DFT results

CaZnAg4 (F-43m, #216) | DFT-LDA | formation energy from the elements: -0.12 eV/atom
RbLi2BiBr3Cl3 (P1, #1) | r2SCAN meta-GGA | formation energy from the elements: -1.66 eV/atom
ZnHgPb2O6 (R3, #146) | r2SCAN meta-GGA | formation energy from the elements: -0.95 eV/atom
Ti4B2PSe (P-6m2, #187) | TPSS (remark: doubtful: it includes the strain energy of another functional's geometry) | formation energy from the elements: -0.92 eV/atom
W2Ge (P-3m1, #164) | DFT-LDA | formation energy from the elements: 0.27 eV/atom
LiGaH (R-3m) | WC | formation energy from the elements: -0.24 eV/atom
fluorite-type SrCl2 (Fm-3m, #225) | RPA@r2SCAN (remark: doubtful: it includes the strain energy of another functional's geometry) | formation energy from the elements: -2.86 eV/atom; vs lab value: formation enthalpy -828.4 kJ/mol (298 K)
D019 MoIr3 | r2SCAN meta-GGA | formation energy from the elements: -0.35 eV/atom
Ag2CuGeS4 (I-4, #82) | r2SCAN meta-GGA | formation energy from the elements: -0.32 eV/atom
In4Sn2SeS (I-4) | DFT-LDA | formation energy from the elements: -0.22 eV/atom
LiTiRhSi (F-43m, #216) | AM05 | formation energy from the elements: -0.83 eV/atom
RbPS2 (Cc, #9) | MACE-MPA-0 (machine-learned potential) | formation energy from the elements: -0.67 eV/atom
Mg2PtPd (Cmmm, #65) | PET-MAD-S 1.6 (machine-learned potential) | formation energy from the elements: -0.84 eV/atom
Ti2WRu (Fm-3m, #225) | PET-OMat-S (machine-learned potential) | formation energy from the elements: -0.28 eV/atom
LaRu2Zn2C (P4/mmm, #123) | GGA-PBEsol | formation energy from the elements: -0.29 eV/atom
Nb2Se3Te (P-6m2, #187) | SCAN+rVV10 | formation energy from the elements: -0.80 eV/atom
MgCd2BeSSe3 (Pm, #6) | GGA-PBEsol | formation energy from the elements: -0.73 eV/atom
Al3RhGa2 (Immm) | r2SCAN meta-GGA | formation energy from the elements: -0.29 eV/atom
NaMg2InSe2S2 (Fmm2, #42) | HSE06 hybrid DFT | formation energy from the elements: -1.21 eV/atom
Sc4HfTaCo6 (I4/mmm) | vdW-DF2 (remark: doubtful: it includes the strain energy of another functional's geometry) | formation energy from the elements: -0.43 eV/atom
Y2NiMg (P4/mmm, #123) | r2SCAN meta-GGA | formation energy from the elements: -0.23 eV/atom
GaAl4Sb5 (I-4m2, #119) | MACE-MPA-0 (machine-learned potential) | formation energy from the elements: -0.17 eV/atom
TaMoIr10 (C2/m) | r2SCAN-L | formation energy from the elements: -0.32 eV/atom
Ca2LaBiO6 (R-3) | r2SCAN+rVV10 | formation energy from the elements: -2.63 eV/atom